Calculated properties

At the ωB97X-D3(BJ) level, gaseous Ir(iPr-amd)(C2H4)⁺ (doublet, cation of: (N,N'-diisopropylacetamidinato)(ethylene)iridium) shows an Ir Hirshfeld charge of 0.36 e, a Hirshfeld charge on the N,N'-diisopropylacetamidinato ligand of 0.53 e, a Hirshfeld charge on the C2H4 ligand of 0.11 e, an integrated spin density on the Ir atom (Hirshfeld partitioning) of 0.67, a Hirshfeld spin population on the N,N'-diisopropylacetamidinato ligand of 0.33 and a Hirshfeld-partitioned spin on the ethylene ligand of 0.00.